Computed values

Q: What does r2SCAN+rVV10 with HSE06 band edges give for BaPd(010) [Cmcm] on top of 4H SiC(0001)A (remark: this method failed a lab check: a barrier's change between two metals on one substrate)?
A: The n-SBH is 1.02 eV and the p-SBH is 2.12 eV.